Computed values

| formula | symmetry | case | functional | remark | result |
|---|---|---|---|---|---|
| SiO2(101) (α-cristobalite, 4.9 NH2/nm²) | - | band of the symmetric N-H stretch of weakly hydrogen-bonded NH2 bonded to Si (the higher in wavenumber of 2 such; 4 modes per cell), slab model with a cell area of 1.6 nm² | r2SCAN+rVV10 | not checked against measurements; one of several forms of this termination | I_IR per cell (E ⊥ surface) 2.1 km/mol |
| IGZO | P2/m | Si_{Ga}–O_{i}, Ga and Zn ordered in rows, charge 0, spin 1/2, about C1 symmetry, nucleus: Ga with 5 O at 1.83 to 2.16 Å, 3.46 Å from the atom with the most spin | r2SCAN on HSE06 geometries | this charge is never the stable one; the isotropic part lacks core polarization; in a test radical the isotropic part was over 25% off the all-electron value | isotropic hyperfine parameter a(⁶⁹Ga) -48.4 MHz; b(⁶⁹Ga) (axial hf term, A∥ = a + 2b) 2.82 MHz |
| amorphous In-Ga-Zn oxide (In:Ga:Zn = 4:2:3) | - | O atom (bonded to 2 In, 1 Ga and 1 Zn; 2.85 Å from the defect) at interstitial H (charge -1; as a hydroxyl; nearest metals Zn at 2.4 Å, In at 2.6 Å, In at 2.6 Å, In at 3.0 Å and In at 3.0 Å) | r²SCAN | not checked against measurements; a learned potential made the glass; it may ionize in a larger cell; metals trap two of the electrons, and in HSE06 such forms are almost never as stable as charge +1; includes a lasting rearrangement of the glass; without the cell's charged background, about 0.2 eV higher per unit of positive charge; with the core hole its sign may differ | initial-state chemical shift of the O 1s binding energy from its mean in the defect-free film -0.34 eV; initial-state contribution to the O 1s binding energy shift, referenced to the same atom with no defect present -0.26 eV |
| HZO | Cmmm | Ta_{Zr} | DD-RSH-CAM | this charge state isn't settled | nearest-neighbour Ta–O distance, charge state -2 1.99 Å; Ta off-site displacement, q = -2 0.23 Å; nearest-neighbour Ta–O distance, charge state -3 1.99 Å; Ta off-site displacement, q = -3 0.27 Å |
| gaseous GeBr2I | - | name: dibromoiodogermyl radical | CCSD(T)//ωB97X-D3(BJ) | not checked against measurements; probably a little low, as the bonds to iodine come out too short | vertical electron affinity 3.03 eV; vertical photodetachment energy of the anion 4.25 eV |
| loss of one I atom from adsorbed Al(CH3)ClI to the surface, forming Al(CH3)Cl* and I*, on Al-terminated Al3Ti(110) | - | - | harmonic transition-state theory on rev-vdW-DF2 | this method missed its lab check on barriers | 200 °C forward rate constant, log10(k/s⁻¹) 12.0; 300 °C forward rate constant, log10(k/s⁻¹) 12.0; 400 °C forward rate constant, log10(k/s⁻¹) 12.1; log10 k_b (s⁻¹ per site, unit coverages) at 300 °C 12.1; log10 of the probability of reaction per surface impingement from the gas at 300 °C 0.0 |
| reactant complex for WCl5 + Si(OH)(CH3)(OSiH3)2 → W(OSi(CH3)(OSiH3)2)Cl4 + HCl in the gas phase | - | doublet; second reactant: a molecular model of a silanol beside a methyl; surface modeled: a low-k organosilicate | ωB97M-V//ωB97X-D3(BJ) | not checked against measurements; strong spin-orbit coupling is left out | ΔH_298 with respect to the isolated reactants -88.2 kJ/mol |
| in-plane P_Se + V_Se pair in a suspended 2H-WSe2 monolayer | - | - | r2SCAN+rVV10 | such values missed their lab check | acceptor level (0/-1) above E_v 0.54 eV; acceptor level (0/-1) below E_c 1.16 eV; CTL (0/-1) w.r.t. vacuum -4.81 eV |
| bixbyite yttria | - | Si_{Y}–V_{Y}, charge -2, C1 symmetry, local vibrational mode: the 2nd highest of 4, mainly a stretch of O-Si | PBEsol at r2SCAN's lattice | its lab check passed, but had no case like this | harmonic wavenumber ν̃ 743 cm⁻¹ |
| tetragonal (P42/nmc) phase of HfO2 doped with Sr on 3.12% of cation sites, with 1.56% of the O sites vacant for charge compensation | - | polar-phase (111) in-plane lattice, ε_∥ = +2%, this phase in its lowest-energy epitaxial orientation, single quasirandom Hf31SrO63 supercell | r²SCAN | not checked against measurements; the tetragonal cell is distorted, and is tetragonal only on average | mean high-frequency relative permittivity 4.62 |
| interstitial H near a-SiO2 on a-InGaZnO4, model 2 | - | 5.0 Å inside a-SiO2 from interface 2, coordinated by 1 O (q = +1) or 1 Si (q = -1) | HSE | one site in one model; this method missed its lab check | effective Hubbard correlation energy U of the defect at charge 0 -3.46 eV |
| molybdenum | Im-3m | bound vacancy–fluorine pair, fluorine with 5 Mo in its first coordination shell | r²SCAN | not checked against measurements | interstitial F–vacancy binding energy without zero-point correction (positive = attractive) 3.47 eV; binding energy E_b between the vacancy and the F interstitial (zero-point vibrations included, positive if binding is favourable) 3.51 eV |
| Hf(NH)Cl3* → Hf(HCl)NCl2* on Hf/N-terminated HfN(100) | - | - | optB88-vdW//rev-vdW-DF2 | the same calculation in rev-vdW-DF2 missed its lab check; the program warned about an electronic state; probably too high; no saddle, and the path may rise further | top of the proposed energy profile, referenced to the adsorbed reactant 3.18 eV |
| bare (110)-oriented tungsten surface | - | C atom (bonded to H, C and S, and to W of the surface; one of 2 alike) of intact adsorbed thiophene, adsorbed at an areal density of 0.88/nm² | PBEsol ΔSCF on r2SCAN+rVV10 geometries | not checked against measurements; at best metastable, as a reacted form is lower | core-level C 1s binding-energy shift (relative to C bonded to H, C and S in gaseous thiophene, after adding the adsorbate-free surface's work function) -1.65 eV |
| the aqueous cleavage of the Si-O bond of Si(OH)3-OCH3 (a cluster model of deposited SiO2) by F⁻ | - | 3 further explicit waters, etchant at 1 mol/L, associative path | ωB97M-V/SMD//B3LYP-D4 | this method missed its lab check | electronic energy of the reactant complex relative to the isolated reactants -62.4 kJ/mol; relative electronic energy of TS1 (Si–F bond forming, separated reactants = 0) -33.4 kJ/mol; electronic energy ΔE of the addition intermediate referenced to the free reactants -58.5 kJ/mol; TS2 electronic energy referenced to the free reactants (Si-O bond-breaking step involving 2 H transfers) -3.4 kJ/mol; relative electronic energy of the product complex (separated reactants set to zero) -53.2 kJ/mol |
| gas-phase reaction Si(CH3)3(OC(CH3)(CHC(CH3)(O))) → Si(CH3)3(OC(CH2)(CHC(CH3)(O))) + H | - | - | RPBE//PBE0-D3(BJ) | not checked against measurements | reaction enthalpy Δ_rH at T = 298 K 344.9 kJ/mol |